Calculated properties

crystal; symmetry; system; functional; remark; result
tetragonal Cu2HgSnTe4; I-42m; Co_{Hg}, 1 in 4; DFT (LDA); doubtful: it includes the strain energy of another functional's geometry; energy of substitution 1.61 eV
rhombohedral CoPt2Ni(11-20) slab; R-3m; 5.3 Å film; DFT (r2SCAN); -; "density of states within about 0.2 eV of the Fermi energy 0.764 states/eV per atom; degree of spin polarisation around EF -60.28 %; maximum local spin moment 2.222 μB"
trigonal MgYRh; P31m; Hf_{Y}, 1 in 9; optB86b-vdW; doubtful: it includes the strain energy of another functional's geometry; energy of substitution 0.59 eV
tetragonal Ti3Pd2; P4/mmm; -; hybrid DFT (HSE06); doubtful: it includes the strain energy of another functional's geometry; enthalpy of formation -0.51 eV atom⁻¹
monoclinic Pb2CdHgSn4Se8; P2/m; -; DFT (PBEsol); -; V/N 25.9 Å^3/atom
tetragonal Sc5Pt4Zn(110) slab; P4/mmm; 9.4 Å film; hybrid DFT (HSE06); -; calculated band gap 0.00 eV
SrCa2Ir; Cmcm; (001) surface, 4.6 Å film; r2SCAN+SOC; doubtful: it includes the strain energy of another functional's geometry; surface energy σ 0.53 J m-2
cubic NaO3Cl(110) slab; -; 9.3 Å film; DFT (r2SCAN); -; ionization potential (IP) 6.77 eV
monoclinic nickel pyrovanadate; C2/c; -; MACE-MPA-0 (machine-learned potential); not the ground state; ΘD (elastic) 365.2 K
tetragonal Rh3Pt(110) slab; P4/mmm; 5.7 Å film; TASK; doubtful; density of states within about 0.2 eV of the Fermi energy 1.376 states/eV per atom
tetragonal HfZr2Ti2N5(110) slab; I4mm; 6.6 Å film; hybrid DFT (HSE06); -; work function 2.17 eV
HfZrTi2Se8; C2/m; -; MS-PBEl; doubtful: it includes the strain energy of another functional's geometry; enthalpy of formation -1.22 eV atom⁻¹